Calculations on GaCl$_{3}$ adsorbed on the clean RuAl(110) surface (coverage 1.00 per nm², reacted: split into GaCl (on Ru) and 2 × Cl (on Al and Ru), 2 Ga-Cl bonds opened) with vdW-DF2 (remark: the same calculation in r2SCAN+rVV10 missed its lab check; counts from the monomer, though the vapour can be largely dimers) yield a reactive adsorption energy from the gas (negative if exothermic) of -2.61 eV.
Calculations on a substitutional Re impurity at the Co site in fluorite-type cobalt disilicide (#225) with RPBE (remark: not checked against measurements) yield a relaxation volume of 9.8 Å³, a slope of the formation energy with tensile biaxial strain in the (001) plane (minimum over orientations) of -167 meV/%, a slope of the formation energy with tensile biaxial strain in the (001) plane (maximum over orientations) of -34 meV/%, a slope of the formation energy with tensile strain under uniaxial stress along [100] (minimum over orientations) of -52 meV/% and a slope of the formation energy with tensile strain under uniaxial stress along [100] (maximum over orientations) of 31 meV/%.
With r²SCAN-D4//ωB97X-D3(BJ), we obtain for the gas-phase DI channel e⁻ + CH$_{2}$FBr → 2e⁻ + CH$_{2}$F⁺ + Br a thermochemical threshold energy at 0 K of 12.10 eV.
With harmonic transition-state theory on rev-vdW-DF2, we obtain for the reaction Ta((CH3)3CN)N* → TaN* + (CH3)3CN* on N-terminated ε-TaN(10-11) (remark: this method missed its lab check on barriers; no saddle, and the path may rise further) a log10 of the forward rate constant in s⁻¹ (200 °C) of -0.3, a log10 of the forward rate constant in s⁻¹ (300 °C) of 1.9, a log10 of the forward rate constant in s⁻¹ (400 °C) of 3.4 and a log10 of the backward rate constant in s⁻¹ (300 °C, per site at unit coverages) of 0.7.
Calculations on one Mn atom on a free-standing trigonal-prismatic (1H) TaS$_{2}$ monolayer missing one S atom from its upper face (adatom arriving from the upper side, at its relaxed position) with rev-vdW-DF2 (remark: the same calculation in r2SCAN+rVV10 missed its lab check) yield a height above the sheet's mid-plane of 2.03 Å.
With rev-vdW-DF2, we obtain for cyclo[CH(CH2CH3)CH2CH2CH2CH2] adsorbed on Ni-terminated δ-Ni2Si(100) (axes b < a < c) a zero-point energy change on adsorption of -0.06 eV, a net Bader charge on the adsorbate of 0.02 e, a work function change on adsorption (one adsorbate per 1.05 nm²) of -0.74 eV and a highest harmonic wavenumber of the adsorbate of 3021 cm-1.
Calculations on oxygen vacancy in 1:1:4 amorphous In-Ga-Zn oxide (In:Ga:Zn cation ratio) (156-atom cell, configuration 1) with hybrid DFT (HSE06) (remark: a learned potential made the glass; not checked against measurements) yield a long-range migration barrier from the deepest site (charge +2) of 1.67 eV.
With scalar-relativistic CCSD(T), we obtain for an isolated neutral Rh–Pd atom pair (most stable electronic state found, E = 0 for the dissociated atoms) (remark: not checked against measurements; less sure, as one determinant describes the pair poorly) an interaction energy (0.45 Å apart) of 4026.6 eV, an interaction energy (0.5 Å apart) of 2967.0 eV, an interaction energy (1.5 Å apart) of 18.63 eV, an interaction energy (1.8 Å apart) of 2.583 eV, an interaction energy (2 Å apart) of -0.445 eV and an interaction energy (2.2 Å apart) of -1.020 eV.
Calculations on the band of the Si-H stretch of SiH bonded to three Si (2 modes per cell) at the reacting site before the step SiH3Cl(g) → SiH3* + Cl* (at two bonded surface atoms (bare Si and bare Si)) on Si(110) surface with all other sites capped by H (cell area 1.3 nm²) with rev-vdW-DF2 yield a mean length of the stretching bonds of 1.507 Å.
Calculations on the initial uptake of tricarbonyl(trimethylenemethane)ruthenium after the inhibitor butyltrihydroxysilane (100 Pa; a full layer wherever it stays) on bare TiN(100) surface versus an amorphous SiO$_{2}$ surface with 4.1 OH per nm² (precursor partial pressure 10 Pa) with transition-state theory on optB88-vdW//r²SCAN+rVV10 (no better than guessing on published processes) (remark: r2SCAN+rVV10 missed its lab check on sticking probabilities; first steps on ideal surfaces, not a film's selectivity; one patch of a glass that a learned potential made; the limits are for a further step that takes 1 s or no time; the reference surface relaxed to a lower form; the slab has a lower form; this approach missed its lab check on selectivity; uptake on SiO2 may be too high; uptake on TiN(100) may be too low) yield a lower limit of log10 of the uptake rate on TiN(100) over that on SiO2 (250 °C) of -77.5, a lower limit of log10 of the uptake rate on TiN(100) over that on SiO2 (350 °C) of -65.1, a upper limit of log10 of the uptake rate on TiN(100) over that on SiO2 (250 °C) of -69.1 and a upper limit of log10 of the uptake rate on TiN(100) over that on SiO2 (350 °C) of -58.1.
Calculations on N atoms dispersed at random in the lattice interstices of tantalum (#229) (concentration of 3.0 per 100 host sites) with r²SCAN on PBEsol geometries yield a rough share of the projected density of states at the Fermi level (on Ta) of 100 % and a rough share of the projected density of states at the Fermi level (on N) of 0.0 %.
With PBEsol ΔSCF on r²SCAN+rVV10 geometries, we obtain for a surface Si atom (bonded to 2 O and C, and to O of the adsorbate; 1.9 Å below the adsorbate-free surface's top heavy atom) beside reacted OH (bonded to the surface, from which CH3 came loose) on amorphous SiO$_{2}$ with 4.1 Si-CH$_{3}$ groups/nm² (coverage = 0.69/nm2) (remark: its lab check passed, but had no case like this; one small patch, and a learned potential made the glass; other products may be lower) a core-level Si 2p3/2 binding energy (from the vacuum level of the adsorbate-free surface, calibrated to one measured line) of 107.29 eV and a core-level Si 2p3/2 binding-energy shift (relative to the substrate's own line) of -0.55 eV.
Calculations on gaseous BBr3(SMe2)⁺ (doublet, in loosely held pieces, cation of: tribromo(dimethyl sulfide)boron) with ωB97X-D3(BJ) (remark: DFT may falsely share the charge between the ion's pieces) yield a zero-point energy of 2.262 eV.
With LC-ωPBE-D3(BJ)/SMD//B3LYP-D4, we obtain for the splitting by F⁻, with water as the solvent, of the Ge–N bond in the Ge(OH)$_{3}$-NH$_{2}$ cluster used to model the oxidised surface of a nitride of germanium (extra explicit waters: 3, etchant: 1 M, mechanism: associative) (remark: this method missed its lab check) a Gibbs energy of the third intermediate relative to the separated reactants (adduct, 25 °C) of 28.6 kJ/mol, a Gibbs energy of the fourth transition state relative to the separated reactants (Ge-N breaks, 25 °C) of 46.1 kJ/mol and a Gibbs energy of the product complex relative to the separated reactants (25 °C) of -0.2 kJ/mol.
Calculations on VO$_{2}$(H$_{2}$O)$_{4}$+ + C$_{2}$H$_{5}$NO$_{2}$ = VO(C$_{2}$H$_{5}$NO$_{2}$)(OH)$_{2}$(H$_{2}$O)$_{2}$+ + H$_{2}$O (aqueous) (ligand, in any protonation state: glycinate) with PBE0-D3(BJ)/SMD//B3LYP-D4 with no outer waters (remark: not checked against measurements, and ωB97M-V/SMD's mean absolute error on binding constants is 8.1 log units) yield a log10 of the equilibrium constant at 25 °C of 6.0.
Calculations on the gas-phase dissociative ionization e⁻ + SH(OEt) → S(OEt)⁺ + H + 2 e⁻ with CCSD(T)//ωB97X-D3(BJ) (remark: not checked against measurements) yield a thermochemical threshold energy at 0 K of 11.96 eV.
Calculations on Si–N bond cleavage by aqueous HF$_{2}$⁻ in the silicon nitride cluster model Si(NH$_{2}$)$_{2}$(OH)-NH$_{2}$ (explicit solvation by 3 further H2O, 1 mol dm⁻³ etchant, associative mechanism as an alternative to the lowest route found) with r²SCAN-D4/SMD//B3LYP-D4 (remark: this method missed its lab check; ωB97M-V's Si-N barriers are far below those from measured etch rates) yield a Gibbs energy barrier at 25 °C (largest rise from the reactants or any minimum reached first) of 27.8 kJ/mol.
With ωB97X-D3(BJ), we obtain for the product complex of the gas-phase abstraction TiCpCl3 + H → TiCpCl2 + HCl (spin-1/2 state) an entropy at 298 K and 1 bar relative to the separated reactants of -90.0 J/(mol K), a Cl-H distance (additional bond between the two reactants) of 2.05 Å, a Cl-H Mayer bond order (additional bond between the two reactants) of 0.14, a total Hirshfeld charge on the first reactant's atoms of -0.13 e and a net spin population on the first reactant's atoms of 0.99.
With HSE06 on r²SCAN+rVV10 geometries, we obtain for an unsupported (100) nanosheet comprising 6 cationic layers of antipolar Pbca-HfO$_{2}$ (indices for (a, b, c) = (10.0, 5.2, 5.0) Å, 1 HCl(ads) per 26 Å² on each side) (remark: this method missed its lab check; sensitive to the arrangement of H; the k-mesh can miss a band edge) an ionisation energy (from the bulk band edge, mean of both faces) of 9.45 eV.
With transition-state theory on HSE06-D3(BJ)//r²SCAN+rVV10, we obtain for the reaction O-H* + Ru(EtCp)2 → O-Ru(EtCp)* + EtCpH (Ru(EtCp)2 = bis(ethylcyclopentadienyl)ruthenium) at a full inhibitor layer of (dimethylamino)trimethylsilane (bound by SiMe3(NMe2) + H* → SiC3H9* + C2H7N; 3.4 per nm²) on amorphous InGaZnO4 with 6.9 OH per nm² (1.16 nm² cell, gas at 10 Pa) (remark: not checked against measurements; from a constrained structure, not a true saddle; one patch of a glass that a learned potential made; the slab has a lower form; with estimated vibrations) a log10 of the reaction probability per collision (250 °C) of -50.9.
With r²SCAN+rVV10, we obtain for MoCl5 adsorbed on a full inhibitor layer of butylamine (bound by BuNH2 → C4H11N*; 1.7 per nm²), less one molecule per cell, on amorphous Si3N4 with 4.3 NH2 and 4.3 NH per nm² (1.16 nm² cell) (remark: a better pose may have been missed; one patch of a glass that a learned potential made; the slab has a lower form) a shortest distance from the molecule's Cl to the surface's H of 2.53 Å, a shortest distance from the molecule's Cl to an inhibitor's H of 2.33 Å, a shortest distance from the molecule's Mo to the surface's N of 2.26 Å, a height of the precursor's Mo above the undisturbed layer's top heavy atom of -0.4 Å and a net Bader charge of the adsorbed molecule of -0.46 e.
Calculations on a regular Si-O bond near the interface of SiO2 on the polar faces of 4H-SiC (0.1 Å into the amorphous SiO2 from interface 1, the Si face, (0001), of 4H-SiC against SiO2, total charge 0, reaction: Si-O + H2 → Si-H + H-O) with r²SCAN + transition-state theory with a kT/h prefactor (remark: one path at one site in one model; the reactants have a lower arrangement; not checked against measurements) yield a log10 of the zero-point-corrected forward rate per second (at 125 °C) of -2.5 and a log10 of the zero-point-corrected forward rate per second (at 400 °C) of 4.1.
Calculations on the gas-phase dissociation Rh(CO)(PMe3)⁺ → Rh(PMe3) + CO⁺ with ωB97M-V//ωB97X-D3(BJ) (remark: not checked against measurements) yield a dissociation energy at 0 K of 9.68 eV.
With r²SCAN+rVV10, we obtain for the reaction [C2H5O]* + Ru(dmbd)(CO)3 → [C2H5O]Ru(dmbd)(CO)2* + CO (Ru(dmbd)(CO)3 = tricarbonyl(2,3-dimethylbutadiene)ruthenium) at a full inhibitor layer of ethanol (bound by EtOH → C2H5O* + ½ H2; 5.7 per nm²) on pristine Ru(0001) (1.57 nm² supercell) (remark: not checked against measurements; a spectator ligand has slipped on or left its metal; an unconfirmed saddle) a transition-state energy (relative to the separated reactants) of 1.42 eV and an activation barrier (from the adsorbed state) of 1.91 eV.